DFT results

With RPBE, we obtain for an O vacancy near the interface of SiO2 on the polar faces of 4H-SiC (1.2 Å into the amorphous SiO2 from interface 2, the C face, (000-1), of 4H-SiC against SiO2, total charge 0, reaction: Si-Si + H2O → Si-OH + H-Si) (remark: one path at one site in one model; the top is that of the reactants' approach, before the bond breaks; the bond breaks after this top; not checked against measurements) an E_TS − E_IS of 0.18 eV and an activation energy of the reverse reaction of 1.60 eV. Calculations on the reactant complex of the gas-phase reaction MoH2Cp2 + Si(NH2)(OSiH3)3 → MoH(NHSi(OSiH3)3)Cp2 + H2 (singlet; second reactant: a molecular model of an amino group on oxide; surface modeled: silicon oxynitride) with r2SCAN-D4//ωB97X-D3(BJ) (remark: not checked against measurements) yield a relative enthalpy at 298 K (vs. separated reactants) of -34.9 kJ mol⁻¹. With r2SCAN+rVV10, we obtain for a C atom (in C10H24N3O3W; bonded to N and 3 C; one of 2 alike) of the adsorbed product of the step O-W(NtBu)2(NMe2)* + O3 → O-W(NtBu)2(NMeCH2-OOOH)* (earlier: W(NtBu)2(NMe2)2 binds at O-H and loses NMe2 as HNMe2) on SiO2(101) (α-cristobalite, single SiOH: 4.9 nm⁻²) (adsorbate coverage of 0.61 per nm²) (remark: the product may have lower forms) a bonded C–N distance of 1.46 Å, a carbon–carbon bond length of 1.53 Å and a z coordinate relative to the highest non-hydrogen atom of the slab without adsorbate of 2.6 Å. With ωB97M-V/SMD//B3LYP-D4, we obtain for the second transition state in the aqueous oxidation of the Si-Si bond of SiH(SiH3)(OH)-SiH3 (a cluster model of silicon) by H2O2 with F⁻ (3 further explicit waters, etchant at 1 mol/L, its parts already together, multistep oxidation; at this point: Si-O forms, Si-Si breaks, O-O breaks and H transfer) a Si-Si WBO (bond to leaving group) of 0.66, an intrinsic atomic orbital (IAO) charge on the Si center of 0.90 e and a leaving-silicon IAO charge of 0.26 e. With r2SCAN ΔSCF on r2SCAN+rVV10 geometries, we obtain for a C atom (in a molecule with no bond to the surface; bonded to 3 H and C; one of 3 alike) of intact adsorbed dicobalt hexacarbonyl tert-butylacetylene on β-Si3N4(0001) (6.0 NH2/nm², 6.0 NH/nm²) (adsorbate coverage of 0.67 per nm²) (remark: its lab check passed, but had no case like this) a C 1s core-level binding energy (CLBE, from the surface's pre-adsorption vacuum level, aligned to one measured peak) of 289.54 eV. Calculations on interstitial H near the GeO2/Ge(110) interface (1.3 Å into the amorphous GeO2 from interface 2, bonded to 1 O at charge +1, bonded to 1 O at charge -1, Fermi level at the VBM of Ge, against H2 molecules) with HSE (remark: one site in one model; not checked against measurements) yield a ΔH_f (q = +1) of -0.16 eV. Calculations on Cl on O's site in α-Al2O3 in R-3c (charge +1) with PBEsol (partly with r2SCAN force constants) + T-matrix (remark: not checked against measurements; the defect's scattering is probably a little low; a charged defect's resonance can depend on the cell's size) yield a lowest resonant phonon-scattering frequency, sharp or broad, from the scattering phase shifts of 5.7 THz. Calculations on the reaction Mo((CH3)3CN)2* → Mo(CH3C(CH2)(CH3)N)((CH3)3CN)* + H* on Mo/Si-terminated tetragonal MoSi2(110) with rev-vdW-DF2 (remark: this method missed its lab check) yield an activation barrier relative to the adsorbed reactant of 1.52 eV. Calculations on interstitial magnesium diffusion in TaB2 in P6/mmm, hexagonal with RPBE on r2SCAN geometries (remark: not checked against measurements) yield a migration barrier within the (001) plane of 3.22 eV, an upper limit on the migration energy for diffusion in all three dimensions of 3.43 eV, a transition-state solution energy of Mg, highest saddle, vs. elemental bulk Mg of 12.61 eV, a relative energy of the true interstitial configuration, referenced to the most stable configuration with the atom on a host site of 2.56 eV and an interstitial migration energy E_m along a path that never takes a substitutional site of 0.66 eV. Calculations on the pre-reaction complex of the gas-phase protolysis WOCl4 + CH3CH2OH → WO(CH3CH2O)Cl3 + HCl (2S+1 = 1) with ωB97X-D3(BJ) yield a H–Cl separation for the bond created by the reaction of 2.66 Å and a bond order (Mayer) of the H–Cl bond formed on going from reactants to products of 0.00. With HSE, we obtain for Li on Zn's site next to S on O's site in wurtzite ZnO in P63mc (in its lowest form at each charge) (remark: not checked against measurements) a lowest eigenvalue of the elastic dipole tensor in charge state -1, with the Fermi level at the VBM (positive for lattice expansion) of 6.5 eV, an elastic dipole tensor, middle principal component, q = -1, E_F at VBM, positive if the defect expands the lattice of 7.1 eV and a maximum principal elastic dipole, charge -1, E_F − E_VBM = 0 (positive for expansion) of 7.7 eV. Calculations on the strontium-hydrogen pair (Sr_Hf–H_i) in o-HfO2 in Pca21, orthorhombic (charge 0, spin 1/2, about C1 symmetry, nucleus: Hf with 7 O at 2.01 to 2.32 Å, 2.09 Å from the atom with the most spin) with r2SCAN on HSE06 geometries (remark: this charge is never the stable one; the electron may be partly the host's own; the isotropic part lacks core polarization) yield a ¹⁷⁷Hf Fermi contact hyperfine interaction of -21.8 MHz and a dipolar ¹⁷⁷Hf hyperfine coupling constant T (A∥ = a_iso + 2T) of -0.85 MHz. Calculations on a surface F atom (bonded to Si, and to Al of the adsorbate; level with the adsorbate-free surface's top heavy atom) beside intact adsorbed AlEt3 on Si(100)-(2×1):F with F–Si–Si–F dimers (adsorbate coverage of 0.85 per nm²) with r2SCAN ΔSCF on r2SCAN+rVV10 geometries (remark: its lab check passed, but had no case like this; at best metastable, as a reacted form is lower) yield a F 1s core-level binding energy (CLBE, from the surface's pre-adsorption vacuum level, aligned to one measured peak) of 692.44 eV. Calculations on an Al atom (bonded to 3 C, and to O of the surface) of intact adsorbed AlEt3 on monoclinic ZrO2(-111) hydroxylated to 4.5 bridged OH groups/nm² (adsorbate coverage of 0.75 per nm²) with HSE06 ΔSCF on r2SCAN+rVV10 geometries (remark: not checked against measurements; a bond of the surface opens) yield an Al 2p3/2 core-level shift (CLS) referenced to Al with 3 bonded C neighbors in the isolated AlEt3 molecule of -2.29 eV. Calculations on near-interfacial V_N (O added) in Si3N4/Si(001) (0.3 Å from interface 1 on the amorphous Si3N4 side) with HISS (remark: one site in one model; one charge is only metastable; the defect moves or rebonds away from this site; includes a wider rearrangement of the stack; its depth differs with its charge; the same calculation in HSE06 missed its lab check) yield a defect level (+1/0) above E_V of silicon of 2.04 eV. With r2SCAN + T-matrix and Boltzmann transport, we obtain for a chromium dopant on a gallium site (CrGa) in zinc-blende GaP in F-43m, cubic (defect charge -1, spin moment 4 μ_B, concentration 1·10²⁰ cm⁻³, neglecting scattering by free electrons and holes) (remark: this method missed its lab check on dopants that give free carriers; the defect's scattering is probably a little low; leaves out scattering by the defect's spin or reorientation; rough, as its electronic state depends on the k-points) a lattice thermal conductivity at 300 K with defect scattering from force-constant changes only of 22.5 W m-1 K-1. With r2SCAN-D4/SMD//B3LYP-D4 with 12 explicit outer waters, we obtain for the aqueous protolysis reaction [La(NH2OH)(H2O)7]³⁺ ⇄ [La(NH2OH)(OH)(H2O)6]²⁺ + H⁺ (ligand, in any protonation state: hydroxylamine) (remark: the same calculation in ωB97M-V/SMD missed its lab check; the method's mean absolute error on like measurements is 2.6 log units) an acid dissociation exponent at 25 °C of 7.0. With RPBE ΔSCF on r2SCAN+rVV10 geometries, we obtain for an N atom (in C9H24N3Zr; bonded to 2 C and Zr, and to Ti of the surface; one of 2 alike) of the adsorbed product of the step Zr(NEtMe)4 → Zr(NEtMe)3* + NEtMe* on bare TiN(100) (coverage 0.86 per nm²) (remark: its lab check passed, but had no case like this; the product may have lower forms; the hole is probably overscreened in this small cell) a N 1s core-level binding energy relative to E_F (calibrated against one experimental peak) of 399.01 eV and a binding energy offset of the nitrogen 1s photoemission peak from the substrate's own peak of 1.80 eV. With TASK, we obtain for interstitial C near the Si4O5N2/Si(001) interface (0.7 Å into the Si from interface 2, bonded to 1 H + 3 Si at charge +2, bonded to 3 Si at charge -2) (remark: one site in one model; includes a wider rearrangement of the stack; its rebonding leaves an atom further out short of a bond; the defect moves or rebonds away from this site; the same calculation in HSE06 missed its lab check) an effective correlation energy U (negative for negative-U behavior), charge state 0 of 1.59 eV. With HSE06 on r2SCAN geometries, we obtain for Ni dopant on the Si sublattice at the C core of the 90° Shockley partial on the basal plane in SiC in P63mc, hexagonal (4H polytype, Burgers vector 1/3⟨1-100⟩, line along ⟨11-20⟩, glide plane (0001), core structure: glide set, with the single-period reconstruction, one defect per 12.3 Å of line) (remark: not checked against measurements) a charge transition level ε(0/-1) in the bulk, relative to the VBM of 0.82 eV and a charge transition level ε(-1/-2) in the bulk, relative to the VBM of 2.28 eV. Calculations on an O atom (bonded to 1 In, 2 Ga and 1 Zn; 3.37 Å from the defect) at interstitial H (charge -1; as a hydroxyl; nearest metals Ga at 2.4 Å, In at 2.7 Å, Ga at 3.0 Å, Ga at 3.3 Å and Ga at 3.4 Å) in non-crystalline In–Ga–Zn oxide with [In]:[Ga]:[Zn] = 1:4:1 with HSE06 on r2SCAN geometries (remark: such values missed their lab check; a learned potential made the glass; metals trap two of the electrons, and in HSE06 such forms are almost never as stable as charge +1; includes a lasting rearrangement of the glass; the sign means little, as η is near 1) yield a ¹⁷O QCC (C_Q) of 2.17 MHz. With r2SCAN+rVV10 on r2SCAN geometries, we obtain for cleavage along a (100) plane doped with Ge at Mo sites in Mo in Im-3m, cubic (Ge coverage 2.52 atoms nm⁻² or 1 per 4 primitive 1×1 cells, no net cell charge, cleavage through a 1.58 Å interlayer gap) (remark: the same calculation in r2SCAN missed its lab check; r2SCAN probably overstates the clean faces' magnetism) a change in relaxed cleavage energy per germanium atom (energy of segregation from the crystal to the cleaved surface, negative means embrittlement) of -2.02 eV and a relative change in relaxed W_sep vs. the pure crystal of -10.9 %. With r²SCAN, we obtain for an O atom (bonded to 3 In and 1 Zn; 2.60 Å from the defect) at an O vacancy holding two H (charge 0; as two H on metals; the missing O was bonded to 3 In; nearest metals In at 2.0 Å, In at 2.3 Å, In at 2.5 Å, Zn at 2.9 Å and In at 3.4 Å) in In-Zn-O in the amorphous phase (In:Zn at. ratio 5:1) (remark: not checked against measurements; a learned potential made the glass; with the core hole its sign may differ) an initial-state O 1s core-level binding energy shift relative to the O average in the defect-free film of 0.27 eV and an initial-state ΔBE(O 1s) vs. the same atom without the defect of 0.23 eV. Calculations on an adlayer of CH on the Al-terminated (110) surface of D0₂₃-type ZrAl3 (lateral cell area: 1.47 nm²) with r2SCAN+rVV10//rev-vdW-DF2 (remark: not checked against measurements; the surface itself rearranges; at best metastable in rev-vdW-DF2) yield an E_form per adsorbate (mean, 12.2 nm⁻², reference states CH4(g), H2(g)) of 1.90 eV. With rev-vdW-DF2, we obtain for the dissociation of adsorbed CH3OH to adsorbed CH3 and OH on the Rh(211) surface with CO preadsorbed at a coverage of 9.4 nm⁻² (lateral cell area: 1.07 nm²) (remark: this method missed its lab check on clean surfaces' barriers; the layer rearranges into a higher form than its reference, and a lower one may exist) a reverse activation barrier from the separately adsorbed products of 1.58 eV. Calculations on the Ru/o-Hf0.5Zr0.5O2/Ru stack in short circuit ((111)-oriented Pca2_1 film, (0001)-oriented metal) (6 cation planes thick, ordered alloy, hcp Ru strained to fit the film, abrupt single-domain model, polarization counted from cubic fluorite, with Ta in place of the metal of the electrode's first plane at its top interface, polarized away from the top interface, planes counted from the interface that the polarization points away from) with r2SCAN+rVV10 (remark: not checked against measurements; an electrode reconstructed) yield a polar cation–anion offset (out of plane, cation plane no. 1) of 0.18 Å, a polar cation–anion offset (out of plane, cation plane no. 2) of 0.21 Å, a polar cation–anion offset (out of plane, cation plane no. 3) of 0.20 Å, a polar cation–anion offset (out of plane, cation plane no. 4) of 0.21 Å, a polar cation–anion offset (out of plane, cation plane no. 5) of 0.20 Å and a polar cation–anion offset (out of plane, cation plane no. 6) of 0.26 Å. With RPBE, we obtain for a single Ru adatom on Cu(111) with Ti in a quarter of its top layer (remark: not checked against measurements; the added element's arrangement is assumed) a surface exchange barrier of 0.513 eV. Calculations on polar orthorhombic (Pca21) HfO2 with N on 3.12% of the anion sites and H on 3.12% of the anion sites (polarization flipped uniformly in a stress-free Hf32O60N2H2 cell, Pbcm route with oxygen moving to the other side of the cation planes) with GGA-PBEsol (remark: the same calculation in r2SCAN+rVV10 missed its lab check; real films switch at far lower fields) yield an intrinsic coercive field from the maximum slope of the switching path, forward of 19.5 MV/cm and a theoretical intrinsic coercivity from the steepest slope of the polarization-reversal path, backward of 19.5 MV/cm. With r2SCAN+rVV10//rev-vdW-DF2, we obtain for the step HCOOH* → CHOH* + O* on DMPD-precovered Ru(0001) (1.3 DMPD/nm²) (1.59 nm² cell, dmpd: 2,4-dimethylpentadienyl) (remark: the same calculation in rev-vdW-DF2 missed its lab check on clean surfaces' barriers; the clean surface's cell may differ in width) a change in apparent activation energy relative to the clean surface, both measured from the gas phase of 0.18 eV. With GGA-PBEsol, we obtain for the band of the Mo-O stretch of O bonded to Mo (one mode per cell) at the reacting site after the step MoO2Cl2 → MoO2Cl* + Cl* on clean rutile TiO2(110) (A_cell = 1.1 nm²) (remark: the product may have lower forms) an average length of the stretching bonds of 1.674 Å. Calculations on an O atom (neighbours Ga at 1.95 Å (which has 5 O), Zn at 1.97 Å (4 O), In at 2.17 Å (6 O), In at 2.43 Å (6 O)) in non-crystalline In–Ga–Zn oxide with [In]:[Ga]:[Zn] = 3:1:2 (melt-quench model no. 2, without defects, 1 eV smearing, energy calibration from the experimental ZnO peak position) with r2SCAN with half a core hole (remark: such values missed their lab check; a learned potential made the glass) yield an O K-edge absorption onset at a cross section of 0.25 Mb of 531.93 eV, a spectral centroid E_c of the oxygen K-edge absorption in the range 528 to 548 eV of 538.52 eV, a 1st peak energy in O K-XANES (of 3 peaks) of 536.9 eV, an O K-edge XAS peak position (peak 2 of 3) of 539.7 eV and an energy position of peak 3 of 3 in the O K-edge absorption spectrum of 544.2 eV. Calculations on an In atom (bonded to 6 O; 3.11 Å from the defect) at interstitial H (charge -1; as a hydroxyl; nearest metals Zn at 2.4 Å, In at 2.5 Å, Zn at 2.7 Å, In at 2.8 Å and In at 3.0 Å) in non-crystalline In–Ga–Zn oxide with [In]:[Ga]:[Zn] = 4:1:1 with HSE06 on r2SCAN geometries (remark: such values missed their lab check, which had only other elements; a learned potential made the glass; it may ionize in a larger cell; metals trap two of the electrons, and in HSE06 such forms are almost never as stable as charge +1) yield a ¹¹⁵In NQCC (C_Q) of -216 MHz.